Task: estimate the r2SCAN meta-GGA result for Ag on Ge's site in diamond-cubic Ge [Fd-3m] (at the measured lattice, charge +1, atom: Ge with 1 Ag at 2.43 Å and 3 Ge at 2.44 Å, 2.4 Å from the defect) (remark: the ground state's spin is unsure).
Answer: Ge Bader charge q (ground state) -0.01 e and change in Ge Bader charge relative to the perfect crystal -0.01 e